Computed values

Task: estimate the MACE-MPA-0 (machine-learned potential) result for Mo2AlC [R3m].
Answer: lowest zone-center optical phonon frequency (negative if imaginary) 124.2 1/cm

Q: What does r2SCAN0 give for a neutral missing Cd atom (V_Cd) (site 1 of 2) in MgCd2Zn3Te6 [Cm] (36-atom simulation cell)?
A: The computed largest energy gap near the Fermi level is 1.829 eV and the maximum local spin moment is 0.277 μB.

Q: What does GGA-PBEsol give for the (100) surface of RbO2F2 [C2/m] (10.0 Å film)?
A: The mean distance to the closest neighbouring atom is 1.795 Å, the height difference between the highest and lowest nuclei in the film is 7.218 Å and the shortest interatomic distance is 1.173 Å.

Task: estimate the r²SCAN result for the Mg2LaPt (010) surface [Cmcm] (10.3 Å thick film).
Answer: electron work function 2.68 eV